gallium(III) sulfide (Imm2), temperature: 300 by Boltzmann equation in PET-MAD, on a structure that the potential relaxed and DFT didn't => MLIP-BTE ⟨κ_lat⟩ at room temperature 13.34 W/mK, largest eigenvalue of the κl tensor at room temperature (MLIP + BTE) 21.11 W/mK, MLIP-BTE phonon thermal conductivity at room temperature, minimised over all directions 8.83 W/mK, lattice thermal conductivity anisotropy ratio κ_max/κ_min at room temperature (BTE, machine-learned potential) 2.39, average lattice thermal conductivity without isotope scattering at room temperature from the Boltzmann transport equation with a machine-learned interatomic potential 13.59 W/mK, average phonon linewidth as a percentage of frequency at room temperature from a BTE calculation with a machine learning potential (MLP) 0.9 %
MgScON (P4/mmm), temperature: 300 by Boltzmann equation in PET-MAD, on a structure that the potential relaxed and DFT didn't => MLIP-BTE ⟨κ_lat⟩ at room temperature 27.02 W/mK, largest eigenvalue of the κl tensor at room temperature (MLIP + BTE) 27.78 W/mK, MLIP-BTE phonon thermal conductivity at room temperature, minimised over all directions 25.49 W/mK, lattice thermal conductivity anisotropy ratio κ_max/κ_min at room temperature (BTE, machine-learned potential) 1.09, average lattice thermal conductivity without isotope scattering at room temperature from the Boltzmann transport equation with a machine-learned interatomic potential 27.61 W/mK, average phonon linewidth as a percentage of frequency at room temperature from a BTE calculation with a machine learning potential (MLP) 1.4 %
Ba2OsN4 (C2/m), temperature: 300 by Boltzmann equation in PET-OMAD, on a structure that the potential relaxed and DFT didn't => MLIP-BTE ⟨κ_lat⟩ at room temperature 1.90 W/mK, largest eigenvalue of the κl tensor at room temperature (MLIP + BTE) 2.15 W/mK, MLIP-BTE phonon thermal conductivity at room temperature, minimised over all directions 1.49 W/mK, lattice thermal conductivity anisotropy ratio κ_max/κ_min at room temperature (BTE, machine-learned potential) 1.44, average lattice thermal conductivity without isotope scattering at room temperature from the Boltzmann transport equation with a machine-learned interatomic potential 1.90 W/mK, average phonon linewidth as a percentage of frequency at room temperature from a BTE calculation with a machine learning potential (MLP) 2.5 %
yttrium pyrogermanate (Fd-3m), temperature: 300 by Boltzmann equation in PET-MAD, on a structure that the potential relaxed and DFT didn't => MLIP-BTE ⟨κ_lat⟩ at room temperature 7.48 W/mK, largest eigenvalue of the κl tensor at room temperature (MLIP + BTE) 7.48 W/mK, MLIP-BTE phonon thermal conductivity at room temperature, minimised over all directions 7.48 W/mK, lattice thermal conductivity anisotropy ratio κ_max/κ_min at room temperature (BTE, machine-learned potential) 1.00, average lattice thermal conductivity without isotope scattering at room temperature from the Boltzmann transport equation with a machine-learned interatomic potential 7.51 W/mK, average phonon linewidth as a percentage of frequency at room temperature from a BTE calculation with a machine learning potential (MLP) 1.9 %
Rb3Ag3P2 (R-3m), temperature: 300 by Boltzmann equation in PET-MAD, on a structure that the potential relaxed and DFT didn't => MLIP-BTE ⟨κ_lat⟩ at room temperature 0.65 W/mK, largest eigenvalue of the κl tensor at room temperature (MLIP + BTE) 0.68 W/mK, MLIP-BTE phonon thermal conductivity at room temperature, minimised over all directions 0.63 W/mK, lattice thermal conductivity anisotropy ratio κ_max/κ_min at room temperature (BTE, machine-learned potential) 1.09, average lattice thermal conductivity without isotope scattering at room temperature from the Boltzmann transport equation with a machine-learned interatomic potential 0.65 W/mK, average phonon linewidth as a percentage of frequency at room temperature from a BTE calculation with a machine learning potential (MLP) 5.3 %
CaYPS (R3m), temperature: 300 by Boltzmann equation in PET-MAD, on a structure that the potential relaxed and DFT didn't => MLIP-BTE ⟨κ_lat⟩ at room temperature 7.12 W/mK, largest eigenvalue of the κl tensor at room temperature (MLIP + BTE) 7.88 W/mK, MLIP-BTE phonon thermal conductivity at room temperature, minimised over all directions 5.60 W/mK, lattice thermal conductivity anisotropy ratio κ_max/κ_min at room temperature (BTE, machine-learned potential) 1.41, average lattice thermal conductivity without isotope scattering at room temperature from the Boltzmann transport equation with a machine-learned interatomic potential 7.24 W/mK, average phonon linewidth as a percentage of frequency at room temperature from a BTE calculation with a machine learning potential (MLP) 1.0 %
LiN (R-3m), temperature: 300 by Boltzmann equation in PET-MAD (on a structure that the potential relaxed and DFT didn't) => MLIP-BTE ⟨κ_lat⟩ at room temperature 2.50 W/mK, largest eigenvalue of the κl tensor at room temperature (MLIP + BTE) 2.50 W/mK, MLIP-BTE phonon thermal conductivity at room temperature, minimised over all directions 2.40 W/mK, lattice thermal conductivity anisotropy ratio κ_max/κ_min at room temperature (BTE, machine-learned potential) 1.06, average lattice thermal conductivity without isotope scattering at room temperature from the Boltzmann transport equation with a machine-learned interatomic potential 2.50 W/mK, average phonon linewidth as a percentage of frequency at room temperature from a BTE calculation with a machine learning potential (MLP) 8.0 %
KBC7 (P-6m2), temperature: 300 by Boltzmann equation in PET-MAD (on a structure that the potential relaxed and DFT didn't) => MLIP-BTE ⟨κ_lat⟩ at room temperature 52.30 W/mK, largest eigenvalue of the κl tensor at room temperature (MLIP + BTE) 77.30 W/mK, MLIP-BTE phonon thermal conductivity at room temperature, minimised over all directions 2.30 W/mK, lattice thermal conductivity anisotropy ratio κ_max/κ_min at room temperature (BTE, machine-learned potential) 34.28, average lattice thermal conductivity without isotope scattering at room temperature from the Boltzmann transport equation with a machine-learned interatomic potential 57.20 W/mK, average phonon linewidth as a percentage of frequency at room temperature from a BTE calculation with a machine learning potential (MLP) 2.1 %
SrTh2N2F4 (P-3m1), temperature: 300 by Boltzmann equation in PET-MAD, on a structure that the potential relaxed and DFT didn't => MLIP-BTE ⟨κ_lat⟩ at room temperature 3.66 W/mK, largest eigenvalue of the κl tensor at room temperature (MLIP + BTE) 4.32 W/mK, MLIP-BTE phonon thermal conductivity at room temperature, minimised over all directions 2.35 W/mK, lattice thermal conductivity anisotropy ratio κ_max/κ_min at room temperature (BTE, machine-learned potential) 1.83, average lattice thermal conductivity without isotope scattering at room temperature from the Boltzmann transport equation with a machine-learned interatomic potential 3.67 W/mK, average phonon linewidth as a percentage of frequency at room temperature from a BTE calculation with a machine learning potential (MLP) 3.2 %
barium zirconium borate (R-3), temperature: 300 by Boltzmann equation in PET-OMat, on a structure that the potential relaxed and DFT didn't => MLIP-BTE ⟨κ_lat⟩ at room temperature 1.80 W/mK, largest eigenvalue of the κl tensor at room temperature (MLIP + BTE) 2.00 W/mK, MLIP-BTE phonon thermal conductivity at room temperature, minimised over all directions 1.41 W/mK, lattice thermal conductivity anisotropy ratio κ_max/κ_min at room temperature (BTE, machine-learned potential) 1.42, average lattice thermal conductivity without isotope scattering at room temperature from the Boltzmann transport equation with a machine-learned interatomic potential 1.83 W/mK, average phonon linewidth as a percentage of frequency at room temperature from a BTE calculation with a machine learning potential (MLP) 5.4 %
Cs4UO5 (I4/m), temperature: 300 by Boltzmann equation in PET-OMat, on a structure that the potential relaxed and DFT didn't => MLIP-BTE ⟨κ_lat⟩ at room temperature 1.01 W/mK, largest eigenvalue of the κl tensor at room temperature (MLIP + BTE) 1.77 W/mK, MLIP-BTE phonon thermal conductivity at room temperature, minimised over all directions 0.63 W/mK, lattice thermal conductivity anisotropy ratio κ_max/κ_min at room temperature (BTE, machine-learned potential) 2.79, average lattice thermal conductivity without isotope scattering at room temperature from the Boltzmann transport equation with a machine-learned interatomic potential 1.01 W/mK, average phonon linewidth as a percentage of frequency at room temperature from a BTE calculation with a machine learning potential (MLP) 5.4 %
ordered Cs0.5KLi1.5Sb (R-3m), temperature: 300 by Boltzmann equation in PET-MAD, on a structure that the potential relaxed and DFT didn't => MLIP-BTE ⟨κ_lat⟩ at room temperature 1.05 W/mK, largest eigenvalue of the κl tensor at room temperature (MLIP + BTE) 1.18 W/mK, MLIP-BTE phonon thermal conductivity at room temperature, minimised over all directions 0.80 W/mK, lattice thermal conductivity anisotropy ratio κ_max/κ_min at room temperature (BTE, machine-learned potential) 1.48, average lattice thermal conductivity without isotope scattering at room temperature from the Boltzmann transport equation with a machine-learned interatomic potential 1.10 W/mK, average phonon linewidth as a percentage of frequency at room temperature from a BTE calculation with a machine learning potential (MLP) 3.5 %
Cs3AuSn4 (Pmmn), temperature: 300 by Boltzmann equation in PET-MAD, on a structure that the potential relaxed and DFT didn't => MLIP-BTE ⟨κ_lat⟩ at room temperature 0.37 W/mK, largest eigenvalue of the κl tensor at room temperature (MLIP + BTE) 0.56 W/mK, MLIP-BTE phonon thermal conductivity at room temperature, minimised over all directions 0.22 W/mK, lattice thermal conductivity anisotropy ratio κ_max/κ_min at room temperature (BTE, machine-learned potential) 2.54, average lattice thermal conductivity without isotope scattering at room temperature from the Boltzmann transport equation with a machine-learned interatomic potential 0.37 W/mK, average phonon linewidth as a percentage of frequency at room temperature from a BTE calculation with a machine learning potential (MLP) 6.0 %
CaZnAs4 (I41/a), temperature: 300 by Boltzmann equation in PET-MAD (on a structure that the potential relaxed and DFT didn't) => MLIP-BTE ⟨κ_lat⟩ at room temperature 0.90 W/mK, largest eigenvalue of the κl tensor at room temperature (MLIP + BTE) 1.00 W/mK, MLIP-BTE phonon thermal conductivity at room temperature, minimised over all directions 0.60 W/mK, lattice thermal conductivity anisotropy ratio κ_max/κ_min at room temperature (BTE, machine-learned potential) 1.85, average lattice thermal conductivity without isotope scattering at room temperature from the Boltzmann transport equation with a machine-learned interatomic potential 0.90 W/mK, average phonon linewidth as a percentage of frequency at room temperature from a BTE calculation with a machine learning potential (MLP) 5.3 %
potassium tetrafluoropalladate(II) (C2/m), temperature: 300 by Boltzmann equation in PET-MAD, on a structure that the potential relaxed and DFT didn't => MLIP-BTE ⟨κ_lat⟩ at room temperature 1.89 W/mK, largest eigenvalue of the κl tensor at room temperature (MLIP + BTE) 2.20 W/mK, MLIP-BTE phonon thermal conductivity at room temperature, minimised over all directions 1.30 W/mK, lattice thermal conductivity anisotropy ratio κ_max/κ_min at room temperature (BTE, machine-learned potential) 1.69, average lattice thermal conductivity without isotope scattering at room temperature from the Boltzmann transport equation with a machine-learned interatomic potential 1.90 W/mK, average phonon linewidth as a percentage of frequency at room temperature from a BTE calculation with a machine learning potential (MLP) 5.0 %
YInTe3 (R3m), temperature: 300 by Boltzmann equation in PET-MAD, on a structure that the potential relaxed and DFT didn't => MLIP-BTE ⟨κ_lat⟩ at room temperature 4.09 W/mK, largest eigenvalue of the κl tensor at room temperature (MLIP + BTE) 5.65 W/mK, MLIP-BTE phonon thermal conductivity at room temperature, minimised over all directions 0.97 W/mK, lattice thermal conductivity anisotropy ratio κ_max/κ_min at room temperature (BTE, machine-learned potential) 5.82, average lattice thermal conductivity without isotope scattering at room temperature from the Boltzmann transport equation with a machine-learned interatomic potential 4.14 W/mK, average phonon linewidth as a percentage of frequency at room temperature from a BTE calculation with a machine learning potential (MLP) 1.2 %
K2PtTe2 (Immm), temperature: 300 by Boltzmann equation in PET-MAD, on a structure that the potential relaxed and DFT didn't => MLIP-BTE ⟨κ_lat⟩ at room temperature 1.91 W/mK, largest eigenvalue of the κl tensor at room temperature (MLIP + BTE) 3.97 W/mK, MLIP-BTE phonon thermal conductivity at room temperature, minimised over all directions 0.85 W/mK, lattice thermal conductivity anisotropy ratio κ_max/κ_min at room temperature (BTE, machine-learned potential) 4.65, average lattice thermal conductivity without isotope scattering at room temperature from the Boltzmann transport equation with a machine-learned interatomic potential 1.92 W/mK, average phonon linewidth as a percentage of frequency at room temperature from a BTE calculation with a machine learning potential (MLP) 3.7 %
cadmium orthogermanate (Fddd), temperature: 300 by Boltzmann equation in PET-MAD, on a structure that the potential relaxed and DFT didn't => MLIP-BTE ⟨κ_lat⟩ at room temperature 3.46 W/mK, average lattice thermal conductivity without isotope scattering at room temperature from the Boltzmann transport equation with a machine-learned interatomic potential 3.48 W/mK, average phonon linewidth as a percentage of frequency at room temperature from a BTE calculation with a machine learning potential (MLP) 4.0 %, coherence fraction κC/κL at room temperature (MLIP, BTE) 12 %, four-phonon scattering fraction for heat-carrying phonons at room temperature (BTE, MLIP) 9 %, MLIP-BTE mean free path Λ50 at 50% thermal conductivity accumulation at room temperature 27.1 nm
CaTh(PO4)2 (Pc), temperature: 300 by Boltzmann equation in PET-OMat, on a structure that the potential relaxed and DFT didn't => MLIP-BTE ⟨κ_lat⟩ at room temperature 1.84 W/mK, largest eigenvalue of the κl tensor at room temperature (MLIP + BTE) 2.22 W/mK, MLIP-BTE phonon thermal conductivity at room temperature, minimised over all directions 1.55 W/mK, lattice thermal conductivity anisotropy ratio κ_max/κ_min at room temperature (BTE, machine-learned potential) 1.43, average lattice thermal conductivity without isotope scattering at room temperature from the Boltzmann transport equation with a machine-learned interatomic potential 1.84 W/mK, average phonon linewidth as a percentage of frequency at room temperature from a BTE calculation with a machine learning potential (MLP) 2.6 %
TlP2N3F2 (Fdd2), temperature: 300 by Boltzmann equation in PET-MAD, on a structure that the potential relaxed and DFT didn't => MLIP-BTE ⟨κ_lat⟩ at room temperature 2.17 W/mK, largest eigenvalue of the κl tensor at room temperature (MLIP + BTE) 2.48 W/mK, MLIP-BTE phonon thermal conductivity at room temperature, minimised over all directions 1.90 W/mK, lattice thermal conductivity anisotropy ratio κ_max/κ_min at room temperature (BTE, machine-learned potential) 1.30, average lattice thermal conductivity without isotope scattering at room temperature from the Boltzmann transport equation with a machine-learned interatomic potential 2.17 W/mK, average phonon linewidth as a percentage of frequency at room temperature from a BTE calculation with a machine learning potential (MLP) 2.6 %
Na2ThP2 (P-3m1), temperature: 300 by Boltzmann equation in PET-MAD, on a structure that the potential relaxed and DFT didn't => MLIP-BTE ⟨κ_lat⟩ at room temperature 4.71 W/mK, largest eigenvalue of the κl tensor at room temperature (MLIP + BTE) 5.90 W/mK, MLIP-BTE phonon thermal conductivity at room temperature, minimised over all directions 2.33 W/mK, lattice thermal conductivity anisotropy ratio κ_max/κ_min at room temperature (BTE, machine-learned potential) 2.53, average lattice thermal conductivity without isotope scattering at room temperature from the Boltzmann transport equation with a machine-learned interatomic potential 4.71 W/mK, average phonon linewidth as a percentage of frequency at room temperature from a BTE calculation with a machine learning potential (MLP) 1.3 %
LuCo3O6 (C2/m), temperature: 300 by Boltzmann equation in PET-MAD, on a structure that the potential relaxed and DFT didn't => MLIP-BTE ⟨κ_lat⟩ at room temperature 25.42 W/mK, largest eigenvalue of the κl tensor at room temperature (MLIP + BTE) 36.70 W/mK, MLIP-BTE phonon thermal conductivity at room temperature, minimised over all directions 9.50 W/mK, lattice thermal conductivity anisotropy ratio κ_max/κ_min at room temperature (BTE, machine-learned potential) 3.86, average lattice thermal conductivity without isotope scattering at room temperature from the Boltzmann transport equation with a machine-learned interatomic potential 25.44 W/mK, average phonon linewidth as a percentage of frequency at room temperature from a BTE calculation with a machine learning potential (MLP) 0.7 %
SrScBO4 (Pnma), temperature: 300 by Boltzmann equation in PET-MAD, on a structure that the potential relaxed and DFT didn't => MLIP-BTE ⟨κ_lat⟩ at room temperature 5.29 W/mK, largest eigenvalue of the κl tensor at room temperature (MLIP + BTE) 8.99 W/mK, MLIP-BTE phonon thermal conductivity at room temperature, minimised over all directions 3.29 W/mK, lattice thermal conductivity anisotropy ratio κ_max/κ_min at room temperature (BTE, machine-learned potential) 2.73, average lattice thermal conductivity without isotope scattering at room temperature from the Boltzmann transport equation with a machine-learned interatomic potential 5.38 W/mK, average phonon linewidth as a percentage of frequency at room temperature from a BTE calculation with a machine learning potential (MLP) 1.8 %
NaAg3O2 (Ibam), temperature: 300 by Boltzmann equation in PET-MAD, on a structure that the potential relaxed and DFT didn't => MLIP-BTE ⟨κ_lat⟩ at room temperature 2.47 W/mK, largest eigenvalue of the κl tensor at room temperature (MLIP + BTE) 3.75 W/mK, MLIP-BTE phonon thermal conductivity at room temperature, minimised over all directions 1.49 W/mK, lattice thermal conductivity anisotropy ratio κ_max/κ_min at room temperature (BTE, machine-learned potential) 2.52, average lattice thermal conductivity without isotope scattering at room temperature from the Boltzmann transport equation with a machine-learned interatomic potential 2.49 W/mK, average phonon linewidth as a percentage of frequency at room temperature from a BTE calculation with a machine learning potential (MLP) 2.5 %